compound & system & theory & remark & classical hole capture barrier at charge +4 from the configuration coordinate diagram [eV] & Marcus barrier for hole capture in charge state +4 [eV] \\
\hline
monoclinic HfO2 & substitutional Te on the O site, at the O site with 4 Hf neighbors (average distance 2.20 Å), spin moment 1 μB in the +5 charge state and 0 μB in the +4 charge state, with the +4 charge state in a metastable structure & r2SCAN meta-GGA & it has rearranged away from the named sites; one charge is never the lowest (negative U); an unsure charge correction; the host also self-traps holes; such barriers missed their lab check, and real ones can be far lower & 0.02 & 0.02 \\